{"formula": "distorted cubic TaN(100) without adsorbates", "case": "surface Ta atom (bonded to 5 N, and to Cl of the adsorbate; 0.6 Å below the adsorbate-free surface's top heavy atom; one of 4 alike) beside intact adsorbed HfCl4, adsorption density 0.65 nm⁻²", "xc": "PBEsol ΔSCF on r2SCAN+rVV10 geometries", "remark": "its lab check passed, but had no case like this; the thin slab distorts; the surface is metastable, as it has a lower form; the slab is probably too thin, so it may be 0.4 eV off", "Ta 4f7/2 BE shift from the substrate signal [eV]": -0.21}